Computed values

crystal; space group; method; energy of formation [eV per atom]
Hf16O48RuZn15; P1; HSE06 hybrid DFT; -2.7